Simulation summary

An O atom (bonded to 3 Ga at 1.84 to 2.00 Å) in a-InGaO (In:Ga = 1:2) (pristine, quenched model 8) was studied in DFT (r2SCAN) (remark: such values missed their lab check; a learned potential made the glass), where its quadrupole coupling C_Q of ¹⁷O equals 5.73 MHz and its field-gradient asymmetry η equals 0.47.
S_N at an (a+c)-type threading mixed dislocation in AlN (P6_3mc) (Burgers vector b = 1/3⟨11-23⟩, ξ ∥ [0001], glide plane (1-100), most stable core structure found, defect spacing of 10.0 Å along the dislocation line) was studied in dielectric-dependent r²SCAN hybrid on r²SCAN geometries (remark: the same calculation in r2SCAN missed its lab check in Si; the core shifts or is rebuilt, so it depends on the defects' spacing; may not be converged with the cell's size), where its binding energy to the dislocation (positive if they attract, Fermi level at mid-gap, charge 0 at the core and +1 in the bulk) equals 2.71 eV.
gaseous ScCp2Br was studied in ωB97X-D3(BJ), where its dipole moment equals 4.01 D.
The band of the O-H stretch of weakly hydrogen-bonded OH bonded to Hf and Si (one mode per cell) at the reacting site after the step Al-O-H* + HfCl4 → Al-O-HfCl3* + HCl (earlier: AlMe3 monomer binds at O-H and loses Me as CH4, then H2O replaces the grafted group's Me with OH, releasing CH4 (twice)) on α-cristobalite SiO2(101) with 4.9 single silanols per nm² (1.6 nm² cell) was studied in r²SCAN+rVV10 (remark: such values missed their lab check in r2SCAN+rVV10; the product may have lower forms; rough for a hydrogen-bonded group), where its anharmonic wavenumber (Morse estimate) equals 3282 cm-1.
Within PBEsol on HSE06 geometries, the In-Se pair (In_{Si}–Se_{Si}) in Si (charge 0, spin 1/2, about C3v symmetry, nucleus: Si with 4 Si at 2.36 Å, 3.71 Å from the atom with the most spin, mean of 6 alike) (remark: probably depends on the cell's size) is found to have a net spin on the atom (in its Voronoi cell) of 0.013 electrons.
substitutional Nb on the Ru site in amorphous Ru50Ti50 (mean value over the sites sampled) was studied in DFT (r2SCAN) (remark: not checked against measurements; a learned potential made the glass; sites were chosen for an easy hop of the host's atom), where its binding energy to a neighbouring Ru vacancy (positive if they attract) equals -0.18 eV.
Within DFT (r2SCAN), decohesion at a (111) layer of indium atoms substituting for copper in Cu (Fm-3m) (18.09 In nm⁻² = 1 In per 2D primitive cell, cell charge q = 0, layer spacing d = 2.06 Å at the cut, In-bearing surface relaxed after cleavage) is found to have a work function (of the face with In) of 3.15 eV.
Within PW6B95-D3(BJ)//ωB97X-D3(BJ), the gas-phase protolysis SiHCl3 + PH3 → PH2SiHCl2 + HCl is found to have a reaction enthalpy at 298 K of 70.5 kJ/mol.
The band of the O-H stretch of weakly hydrogen-bonded OH bonded to two Al (3 modes per cell) at the reacting site after the step O-H* + HfBr4 → O-HfBr3* + HBr on hydroxyl-terminated α-Al2O3(0001) (15.3 μ-OH/nm²) (computational cell 1.4 nm² in area) was studied in rev-vdW-DF2 (remark: the product may have lower forms), where its mean length of the stretching bonds equals 0.977 Å.
Within DFT (r2SCAN), H_i in a-In-Ga-Mg-O (In:Ga:Mg = 1:1:1) (q = +1, O–H group with O–Mg = 2.15 Å, O–In = 2.18, 2.20 Å, H···O = 1.57 Å to the next O) (remark: a learned potential made the glass; this method's wavenumbers just missed their lab check) is found to have a harmonic O-H stretch wavenumber of 2581 cm-1, a O-H bond length of 1.026 Å and a Bader charge of H of 0.62 e.
One impact of a neutral 25 eV N atom on pristine monoclinic HfO2(-111) (impacting along the normal, with in-plane distances of 0.80 Å from O (1.2 Å below the surface top) and 1.59 Å from Hf (1.2 Å below the surface top), at 0 K) was studied in DFT (r2SCAN) (remark: not checked against measurements; one trajectory, not a mean), where its lasting energy change (of the relaxed slab holding the N and whatever left it, at rest, over the untouched slab and the free projectile) equals -1.62 eV.
One impact of a neutral 50 eV Ar atom on reorganized amorphous Si3N4 network with fluorine and NH present (incident at 55° from the normal, on a line that passes 0.90 Å from H 0.7 Å above the top and 0.89 Å from N at the top, slab at 0 K, at the moment of the greatest force on the projectile) was studied in r²SCAN+rVV10 on r²SCAN geometries (remark: not checked against measurements; one trajectory, not a mean; a learned potential made the glass), where its potential energy (relative to the slab at rest and the projectile far away) equals 13.89 eV.
Within r²SCAN+rVV10 on rev-vdW-DF2 geometries, an ordered monolayer of the carboxylic acid C11H5F17O2 (R-COOH → RCOO* + H*, R = 1H,1H,2H,2H-perfluorodecyl, H* on a surface anion) on bare hexagonal La2O3(0001) (2.49 molecules per nm², 1 per cell) (remark: not checked against measurements; includes a rearrangement of the surface) is found to have a reaction energy per molecule (from the uncoated surface and the gas, negative if favourable) of -2.88 eV.
Within r²SCAN+rVV10, the band of the rock of CH3 bonded to Mo and Si (the 2nd highest in wavenumber of 3 such; 2 modes per cell) at the reacting site after the step SiHMe3 → SiMe3* + H* on bare Mo(110) surface (computational cell 1.1 nm² in area) (remark: the product may have lower forms) is found to have a share of the named motion in the band of 74 %.
An N atom (in H3N2; bonded to 2 H and N, and to In of the surface) of the adsorbed product of the step OH* + N2H4 → NHNH2* + H2O on surface-hydroxylated bixbyite-structured In2O3(111) bearing 3.4 bridge-bonded OH per nm² (at a coverage of 0.56/nm²) was studied in r²SCAN ΔSCF on r²SCAN+rVV10 geometries (remark: not checked against measurements; the product may have lower forms), where its core-level N 1s binding-energy shift (relative to N bonded to 2 H and N in gaseous N2H4) equals -0.78 eV, its initial-state part of the N 1s shift (relative to N bonded to 2 H and N in gaseous N2H4) equals 1.46 eV and its final-state (screening) part of the N 1s shift (relative to N bonded to 2 H and N in gaseous N2H4) equals -2.24 eV.
A Ga atom (bonded to 3 N at 1.93 to 1.96 Å; 1.9 Å from the defect's centre; 4.4 Å into the GaN from the interface) (the higher in binding energy of 2 such) at an N vacancy (charge +1; 3.4 Å into the GaN from the interface) in a stack of GaN(1-100) with an overlayer of SiO2 was studied in PBEsol ΔSCF on HSE06 geometries (remark: atoms' shifts narrowly missed their lab check; one small model of the interface), where its core-level Ga 2p binding-energy shift (relative to the same atom without the defect) equals 0.45 eV, its initial-state part of the Ga 2p shift (relative to the same atom without the defect) equals 0.85 eV and its final-state (screening) part of the Ga 2p shift (relative to the same atom without the defect) equals -0.40 eV.